| Crystal | System | Functional | Remark | Result |
|---|---|---|---|---|
| bare W(110) | reaction WCl4* → WCl3* + Cl* (further dissociation; following WCl5 → WCl4* + Cl*; the grafted W is bonded to four W of the surface), 1.13 nm² cell | RPBE//r2SCAN+rVV10 | not checked against measurements | forward activation energy 0.01 eV |
| hydroxylated α-quartz SiO₂(0001) with 9.7 geminal silanols per nm² | etch step (*O)2Si(OH)2 + HF(g) + HF(g) → (*O)2SiF(OH) + HF(g) + H2O(g) (HF replacing OH, with a second HF as the proton's relay), cell area 1.44 nm² | HSE06-D3(BJ)//r2SCAN+rVV10 | r2SCAN+rVV10 missed its lab check on barriers | intrinsic barrier from the adsorbed state 0.77 eV; E_TS − E_separated reactants -0.12 eV; reverse activation energy from the adsorbed products 1.09 eV; effective activation energy E_a,eff (largest uphill climb from any state to a later one, desorption included) 1.14 eV |